Computed values

At the hybrid DFT (HSE06) level, polar orthorhombic (Pca2_1) ZrO₂, Gd on 6.25% of cation sites, Ge on 3.12% of cation sites, compensating O vacancies on 1.56% of O sites (σ = 0, single SQS configuration, Zr₂₉Gd₂GeO₆₃) (remark: not checked against measurements; 4f levels left out) shows a theoretical E_g (counting any defect levels) of 5.24 eV.
According to PBEsol on HSE06 geometries, the Auᵢ defect in monoclinic hafnium oxide (charge 0, spin 1/2, about C1 symmetry, nucleus: O with 4 Hf at 2.06 to 2.46 Å and 1 Au at 2.35 Å, 2.35 Å from the atom with the most spin) (remark: this charge is never the stable one) has an a_iso(¹⁷O) of -53.7 MHz, a ¹⁷O anisotropic HFCC A_aniso (A∥ = A_iso + 2A_aniso) of -11.9 MHz, a ¹⁷O quadrupole coupling constant of -1.43 MHz and a Voronoi atomic spin population ρ of 0.084 electrons.
According to HSE06 on r2SCAN+rVV10 geometries, an unsupported 4-cation-layer Hf₀.₅Zr₀.₅O₂ (110) slab cleaved from the tetragonal P42/nmc phase (3.6 x 3.6 x 5.2 Å reference cell for hkl, interleaved Hf and Zr planes, top and bottom surfaces each with 2 H₂O adsorbed per 26 Å² cell) (remark: not checked against measurements; sensitive to the arrangement of H) has a vacuum-level difference ΔE_vac between the two sides (absolute value) of 0.00 eV.
At the B2GP-PLYP-D3(BJ)//ωB97X-D3(BJ) level, the gas-phase dissociative electron attachment e⁻ + BCl2(OMe) → BCl(OMe)⁻ + Cl (remark: not checked against measurements) shows a minimum energy thermochemically required for the reaction at 0 K of 4.27 eV.
At the r2SCAN+rVV10 level, a surface Ru atom (bonded to 9 Ru, and to Cl of the adsorbate; level with the adsorbate-free surface's top heavy atom; one of 7 alike) beside the adsorbed product of the step MoOCl4 → MoOCl3* + Cl* on bare (0001)-oriented ruthenium surface (coverage 0.99 × 10¹⁴ cm⁻²) (remark: the product may have lower forms) shows a shortest Ru–Ru bond of 2.59 Å, a largest bond length d(Ru–Ru) of 2.75 Å and a ruthenium–chlorine bond distance to the adsorbate of 2.63 Å.
At the r2SCAN+rVV10//rev-vdW-DF2 level, the reaction Ti(cyclo[CCHCHCHCH])* → Ti* + cyclo[CCHCHCHCH]* on Si-terminated C49-TiSi2(021) (axes a < c < b) (remark: this method puts whole depositions too far uphill) shows a Δ_rE for separately adsorbed species of 1.44 eV.
According to transition-state theory on rev-vdW-DF2//r2SCAN+rVV10, the etch step *OH + *OH → *O + H2O(g) (H2O forming from OH and a neighbouring OH; once the site has reacted with 2 HBr) on bare α-Al2O3(0001) (1.37 nm² cell) (remark: not checked against measurements; the initial surface may have a lower form; the products lie above the transition state) has a log₁₀[k(25 °C)/s⁻¹] for the barrier-crossing step of -9.9, a log₁₀[k(250 °C)/s⁻¹] for the barrier-crossing step of 0.2 and a log₁₀[k(600 °C)/s⁻¹] for the barrier-crossing step of 5.6.
At the transition-state theory on r2SCAN+rVV10 level, a single adsorbed molybdenum atom on (110)-oriented tungsten strained 3% in biaxial tension (remark: not checked against measurements) shows a jump rate per path along the easiest diffusion direction at 25 °C of 0.0075 s⁻¹, a jump rate per path along the easiest diffusion direction at 100 °C of 5.9 s⁻¹, a jump rate per path along the easiest diffusion direction at 250 °C of 12000 s⁻¹ and a jump rate per path along the easiest diffusion direction at 400 °C of 790000 s⁻¹.
At the scalar-relativistic Hartree-Fock level, an isolated pair of neutral In and Ir atoms (lowest electronic state found, relative to the separate atoms) (remark: not checked against measurements; lacks spin-orbit coupling, which matters here) shows an interatomic potential at 1.8 Å of 9.960 eV, an interatomic potential at 2 Å of 3.604 eV, an interatomic potential at 2.2 Å of 0.911 eV and an interatomic potential at 2.4 Å of -0.393 eV.
At the DD-RSH-CAM level, the Ru_Al defect in zinc-blende aluminum phosphide (remark: less sure for a partly filled d or f shell) shows a donor level (+1/0) above E_v of 1.19 eV, a donor level (+1/0) below E_c of 1.30 eV, an acceptor level (0/-1) above E_v of 1.86 eV and an acceptor level (0/-1) below E_c of 0.63 eV.
At the TASK on r2SCAN geometries level, InGaZnO4 (R3m) with Ti on 11.1% of the Zn sites (1.4×10²¹ cm⁻³) (crystal with Ga and Zn in separate layers, periodic array of neutral dopants, at the undoped r2SCAN lattice, no spin-orbit coupling) (remark: the same calculation in HSE06 missed its lab check) shows a theoretical Δ(E_C − E_V) of the pristine host with the same density n of jellium-compensated electrons of -0.034 eV, an increase in the absorption threshold energy on adding the same number of electrons to the undoped host in jellium of 1.244 eV, an electron optical mass in the jellium-doped pure host at equal carrier density of 0.473 m_0 and an unscreened Drude plasma energy with the dopants replaced by jellium at the same free-electron density of 1.99 eV.
At the CCSD(T)//PBE0-D3(BJ) level, the gas-phase reaction Al(MeCp)(CH3)2 → Al(MeCp)(CH3) + CH3 (remark: not checked against measurements) shows a ΔH_r(T = 298 K) of 321.4 kJ mol⁻¹.
At the PBEsol on HSE06 geometries level, the Pt_Ga defect in wurtzite gallium nitride (space group P6₃mc, hexagonal) (charge 0, spin 3/2, about C3v symmetry, nucleus: Ga with 4 N at 1.93 to 1.95 Å, 3.2 Å from the atom with the most spin, mean of 3 alike) (remark: the isotropic part lacks core polarization) shows an A_iso(⁶⁹Ga) of 2.69 MHz and a Ga-69 dipolar hyperfine constant A_dip (A∥ = A_iso + 2A_dip) of 1.15 MHz.
At the DFT-LDA level, polar orthorhombic (Pca21) Hf0.5Zr0.5O2 with Sb on 18.8% of the cation sites and compensating vacancies on 4.69% of the O sites (stress-free, one quasi-random Hf13Zr13Sb6O61 cell, single domain, axis 1 the long one and 3 along the polarization as counted from fluorite) (remark: not checked against measurements) shows a 33 component of the piezoelectric stress tensor e of -1.06 C/m2, a 31 component of the piezoelectric stress tensor e of -1.23 C/m2, a 32 component of the piezoelectric stress tensor e of -1.24 C/m2, a 15 component of the piezoelectric stress tensor e of -0.29 C/m2 and a 24 component of the piezoelectric stress tensor e of 0.49 C/m2.
At the DD-PBE0 on HSE06 geometries level, the Zn_Si defect in diamond cubic silicon (space group Fd-3m, cubic) (charge -1, spin 1/2, about Cs symmetry, nucleus: Si with 4 Si at 2.35 to 2.36 Å, 3.8 Å from the atom with the most spin) shows a Voronoi atomic spin population ρ of 0.029 electrons.
According to hybrid DFT (HSE06), polar orthorhombic HfO₂ (space group 29) with cation-site Be at 9.38% and compensating O vacancies on 4.69% of the O sublattice (σ = 0, single SQS configuration, Hf₂₉Be₃O₆₁) (remark: not checked against measurements; the polar phase is strongly distorted; a more distorted form of the stress-free polar phase is lower) has an a lattice parameter of 5.217 Å, a b-axis lattice constant of 5.051 Å and a unit-cell parameter c of 5.036 Å.
According to DFT (r2SCAN), vacancy-compensated Y-doped Hf₀.₅Zr₀.₅O₂ in the antipolar Pbca structure, 6.25% Y on cation sites, 1.56% V_O on O sites (epitaxially strained to the (111) plane of the polar phase at +2% biaxial strain, in its own lowest-energy orientation, single Hf₁₅Zr₁₅Y₂O₆₃ SQS) (remark: not checked against measurements) has a shortest cell edge in the pseudocubic setting of 5.094 Å, an intermediate pseudocubic lattice parameter of 5.148 Å and a longest pseudocubic lattice parameter of 5.300 Å.
According to r2SCAN+rVV10, 2H-WSe2 (P63/mmc) with Re on 4.17% of the W sites (6.7×10²⁰ cm⁻³) (bulk layered crystal, periodic array of neutral dopants, at the undoped r2SCAN+rVV10 lattice, site symmetry mm2) (remark: not checked against measurements; another form is close in energy, and other methods may prefer it) has a mean stress-free linear lattice strain of -0.004 %, a lattice strain parallel to c on releasing the cell constraint of -0.045 %, a strain ⊥ c expected on cell optimisation of 0.017 %, a solute lattice expansion coefficient (linear strain per solute number density) of -0.06 Å³ and a theoretical change in E_g due only to the lattice strain from the dopants of -0.002 eV.
At the DFT (r2SCAN) level, interstitial Cr in tetragonal PbTiO3 (space group P4mm) (remark: a lower state may be missing) shows an unpaired electron number in the q = +5 state of 1, an unpaired electron number in the q = +4 state of 2, an unpaired electron number in the q = +3 state of 3, an unpaired electron number in the q = +2 state of 4, an unpaired electron number in the q = 0 state of 2 and a m_loc(Cr), q = +5, PAW-sphere projection of 1.24 Bohr magnetons.
According to r2SCAN ΔSCF on r2SCAN+rVV10 geometries, a C atom (bonded to 3 H and Al) of intact adsorbed AlMe2(OiPr) on clean RuAl(110) surface (coverage 1.00 × 10¹⁴ cm⁻²) (remark: its lab check passed, but had no case like this; at best metastable, as a reacted form is lower) has an E_B(C 1s) (E_F = 0, calibrated to one experimental line) of 283.44 eV.
At the DFT (r2SCAN) level, the Ce_Ta defect in B-tantalum pentoxide (space group C2/c, monoclinic) shows an unpaired electron number in the q = +1 state of 0.0, an unpaired electron number in the q = -1 state of 0.0, an unpaired electron number in the q = -2 state of 1 and a m_loc(Ce), q = -2, PAW-sphere projection of 0.82 Bohr magnetons.
According to r2SCAN with HSE06 band edges, the Nᵢ defect in CuAu-ordered Ga₀.₅Al₀.₅As (space group P-4m2, tetragonal) (chemically ordered alloy) (remark: a lower state may be missing) has a ZPL for capture of a valence-band hole (initial charge state -1) of 0.95 eV, a relaxation energy E_rel (hole capture, initial charge -1) of 0.41 eV, a mean phonon energy ħω for hole capture at q = -1 of 33 meV, a lower-bound estimate of the Huang–Rhys parameter S for hole trapping in charge state -1 of 12.3, a classical hole capture barrier from the configuration coordinate diagram (initial charge -1) of 0.18 eV and an emission FWHM at room temperature for hole capture in charge state -1 of 0.36 eV.
According to ωB97X-D3(BJ), the product complex for the gas-phase ligand-exchange reaction SiHCl₃ + Al(CH₃)₃ → SiHCl₂CH₃ + Al(CH₃)₂Cl (S = 0) has a length of the Si–Cl bond that is cleaved in the reaction of 3.42 Å, a MBO of the Si–Cl bond that breaks in the reaction of 0.06, a length of the Al–C bond that is cleaved in the reaction of 3.97 Å, a MBO of the Al–C bond that breaks in the reaction of 0.00, a Si–C distance (bond formed in the reaction) of 1.84 Å and a Mayer bond index of the Si-C bond that the reaction creates of 1.17.
At the LC-ωPBE-D3(BJ)/SMD//B3LYP-D4 level, the aqueous cleavage of the In-O bond of In(OH)F(H2O)-OIn(OH)2(H2O) (a cluster model of In2O3) by HF (3 further explicit waters, etchant at 1 mol/L, a path on which the metal first binds the new group) (remark: this method missed its lab check; the metal has fewer neighbors than in many solids, so may react far more easily than its film; the metal may hold too few waters; ωB97M-V's barriers on metals are below measured ones; forms with a further bridge, which can be much lower, were left out) shows an activation free energy at 25 °C (largest rise from the reactants or any earlier minimum) of 41.8 kJ mol⁻¹ and a log₁₀(k_TST/s⁻¹) per bond (25 °C, [etchant] = 1 M) of 5.5.